Simulation summary

[r2SCAN] CoPt3 (space group Pmmm): average DOS within approximately ±0.4 eV of the Fermi level = 1.005 states/eV per atom, spin polarisation in the vicinity of the Fermi level = -25.51 %, maximum site-projected spin moment = 2.252 μB [expt.: CoPt3 (Cu3Au type, Pm-3m): ordered moment 1.64 μB (for Co, atomically ordered)]
[r2SCAN+rVV10] ytterbium rhodium antimonide (Yb₄Rh₇Sb₆) (space group Im-3m, no. 229), Au_Rh (6-fold site), substituted fraction x = 1/14: average DOS within approximately ±0.4 eV of the Fermi level = 3.781 states/eV per atom
[LDA] calcium magnesium copper selenide (Ca₃MgCuSe₅) (space group Imm2, no. 44): average DOS within approximately ±0.4 eV of the Fermi level = 0.435 states/eV per atom
[PBEsol] intermetallic Hf₄Al₃ (space group Cmmm, no. 65): average DOS within approximately ±0.4 eV of the Fermi level = 0.493 states/eV per atom
[mBEEF] RhPt (space group I41/amd), neutral Pt-on-Rh antisite, 32-atom cell: average DOS within approximately ±0.4 eV of the Fermi level = 1.498 states/eV per atom
[HSE06] intermetallic ZrTaIr₂ (space group P4/mmm, no. 123), neutral Ir_Zr, 32-atom host supercell: average DOS within approximately ±0.4 eV of the Fermi level = 0.590 states/eV per atom
[r2SCAN+SOC] scandium rhodium silicide (ScRh₂Si) (space group I4/mmm, no. 139), neutral Rh_Si, 32-atom host supercell: average DOS within approximately ±0.4 eV of the Fermi level = 0.307 states/eV per atom
[r2SCAN+SOC] titanium niobium germanide (Ti₃NbGe₈) (space group C222, no. 21), neutral V_Ti (site 2 of 2), 24-atom host supercell: average DOS within approximately ±0.4 eV of the Fermi level = 0.394 states/eV per atom
[r2SCAN] intermetallic Ca₅Bi₃ (space group P6₃/mcm, no. 193), neutral V_Bi, 32-atom host supercell: average DOS within approximately ±0.4 eV of the Fermi level = 0.320 states/eV per atom
[PBEsol] intermetallic Fe₄GaAl₃ (space group Pmmm, no. 47), Os_Fe (next to 8 Al), substituted fraction x = 1/16: average DOS within approximately ±0.4 eV of the Fermi level = 1.063 states/eV per atom, spin polarisation in the vicinity of the Fermi level = -57.04 %, total spin moment m_s of the cell = 10.98 μB, maximum site-projected spin moment = 1.035 μB
[PBEsol] LuAuAl (space group P31m), neutral Lu vacancy, 27-atom cell: average DOS within approximately ±0.4 eV of the Fermi level = 0.535 states/eV per atom
[HSE06] FeAlGe (space group P4/nmm): average DOS within approximately ±0.4 eV of the Fermi level = 0.314 states/eV per atom